We ran r²SCAN on Na3Mg2Cd4P5 (R-3m) and found that its mean atomic volume is 22.4 A^3/atom.
When MnMoO<sub>4</sub> (F-43m) is calculated with PBE, the density is 2.19 g cm⁻³, the energy above the convex hull of competing phases is -29 meV/atom and the cohesive energy of the solid is 5.66 eV/atom. When MnMoO4 (monoclinic, C2/m) is measured, the density is 4.05 g/cm³ (298 K).
When Na<sub>2</sub>PtSe<sub>2</sub> (Cmc2<sub>1</sub>) is calculated with r²SCAN, the density is 5.88 g cm⁻³, the energy above the convex hull of competing phases is -34 meV/atom and the cohesive energy of the solid is 3.55 eV/atom.
When NaHg<sub>2</sub>InTe<sub>4</sub> (I-42m) is calculated with r2SCAN+rVV10, the mean atomic volume is 36.1 A^3/atom.